{"formula": "bare Au(111)", "case": "ordered monolayer of the phosphonic acid C4H11O3P (R-PO(OH)2 → RPO3* + H2, R = butyl), 3.92 molecules per nm², 2 per cell", "xc": "optB88-vdW on rev-vdW-DF2 geometries", "remark": "this kind of calculation missed its lab check; such changes were mostly too negative; noisy by about 0.05 eV; without the herringbone reconstruction", "ΔΦ [eV]": 0.09}
{"formula": "bare Rh(111)", "case": "ordered monolayer of the phosphonic acid C12H27O3P (R-PO(OH)2 → RPO3* + H2, R = dodecyl), 4.02 molecules per nm², 1 per cell", "xc": "optB88-vdW on rev-vdW-DF2 geometries", "remark": "this kind of calculation missed its lab check; such changes were mostly too negative; noisy by about 0.05 eV", "ΔΦ [eV]": -1.06}
{"formula": "4H-SiC(0001) with one OH on every top-layer Si atom", "case": "ordered monolayer of the aminosilane C16H37NSi (O-H* + R-SiMe2(NMe2) → O-SiMe2R* + HNMe2, R = dodecyl), 1-molecule cell, 3.05 molecules/nm²", "xc": "rev-vdW-DF2", "remark": "this kind of calculation missed its lab check; on the hexagonally stacked one of this polytype's two terraces; such changes were mostly too negative; the uncoated slab has two close forms, which differ in work function; the reference surface relaxed to a lower form", "surface-dipole contribution to the work function change on coating (vacuum-level step, no band bending) [eV]": -0.42}
{"formula": "bare rutile SnO2(110)", "case": "ordered monolayer of the phosphonic acid C12H27O3P (R-PO(OH)2 → RPO3H* + H*, R = dodecyl, H* on a surface anion), 1-molecule cell, 2.33 molecules/nm²", "xc": "optB88-vdW on rev-vdW-DF2 geometries", "remark": "this kind of calculation missed its lab check; sensitive to the slab's thickness; such changes were mostly too negative; protons moved, so the layer isn't quite the equation's product", "surface-dipole contribution to the work function change on coating (vacuum-level step, no band bending) [eV]": -1.24}
{"formula": "clean GaN(10-10) surface", "case": "ordered monolayer of the carboxylic acid C11H5F17O2 (R-COOH → RCOO* + H*, R = 1H,1H,2H,2H-perfluorodecyl, H* on a surface anion), 1-molecule cell, 2.03 molecules/nm²", "xc": "BEEF-vdW on rev-vdW-DF2 geometries", "remark": "this kind of calculation missed its lab check; such changes were mostly too negative", "surface-dipole contribution to the work function change on coating (vacuum-level step, no band bending) [eV]": -0.35}
{"formula": "pristine (10-10) surface of wurtzite ZnO", "case": "ordered monolayer of the amine C10H6F17N (R-NH2 → RNH2*, R = 1H,1H,2H,2H-perfluorodecyl), 2-molecule cell, 2.39 molecules/nm²", "xc": "rev-vdW-DF2", "remark": "this kind of calculation missed its lab check; such changes were mostly too negative", "surface-dipole contribution to the work function change on coating (vacuum-level step, no band bending) [eV]": -1.17}
{"formula": "bare (001)-oriented monoclinic HfO2 surface", "case": "ordered monolayer of the alcohol C10H5F17O (R-OH → RO* + H*, R = 1H,1H,2H,2H-perfluorodecyl, H* on a surface anion), 2-molecule cell, 2.53 molecules/nm²", "xc": "r2SCAN+rVV10 on rev-vdW-DF2 geometries", "remark": "this kind of calculation missed its lab check; such changes were mostly too negative; the surface may rebuild to a lower form", "surface-dipole contribution to the work function change on coating (vacuum-level step, no band bending) [eV]": -0.82}
{"formula": "clean NiAl(110) surface", "case": "ordered monolayer of the phosphonic acid C12H27O3P (R-PO(OH)2 → RPO3H* + ½ H2, R = dodecyl), 1-molecule cell, 4.33 molecules/nm²", "xc": "rev-vdW-DF2", "remark": "this kind of calculation missed its lab check; such changes were mostly too negative", "ΔΦ [eV]": -1.91}
{"formula": "bare rutile TiO2(110)", "case": "ordered monolayer of the thiol C11H22S (R-SH → RS* + H*, R = undec-10-enyl, H* on a surface anion), 2-molecule cell, 5.23 molecules/nm²", "xc": "BEEF-vdW on rev-vdW-DF2 geometries", "remark": "this kind of calculation missed its lab check; sensitive to the slab's thickness; such changes were mostly too negative; not every molecule is bonded to the surface; protons moved, so the layer isn't quite the equation's product", "surface-dipole contribution to the work function change on coating (vacuum-level step, no band bending) [eV]": -0.53}
{"formula": "(110) face of bare tantalum", "case": "ordered monolayer of the carboxylic acid C13H23F3O2 (R-COOH → RCOO* + ½ H2, R = 12,12,12-trifluorododecyl), 2-molecule cell, 3.72 molecules/nm²", "xc": "rev-vdW-DF2", "remark": "this kind of calculation missed its lab check; such changes were mostly too negative; a carboxylate has bent over, and binds through its carbon too", "ΔΦ [eV]": -0.28}
{"formula": "(111) face of bare iridium", "case": "ordered monolayer of the thiol C11H24OS (R-SH → RS* + ½ H2, R = 11-hydroxyundecyl), 2-molecule cell, 4.49 molecules/nm²", "xc": "BEEF-vdW on rev-vdW-DF2 geometries", "remark": "this kind of calculation missed its lab check; such changes were mostly too negative", "ΔΦ [eV]": -2.18}
{"formula": "clean RuAl(110) surface", "case": "ordered monolayer of the alkyne C6H10 (R-C≡CH → RCC* + ½ H2, R = butyl), 1-molecule cell, 3.99 molecules/nm²", "xc": "r2SCAN+rVV10 on rev-vdW-DF2 geometries", "remark": "this kind of calculation missed its lab check; r2SCAN+rVV10's magnetism here may be an artefact; such changes were mostly too negative", "ΔΦ [eV]": -0.79}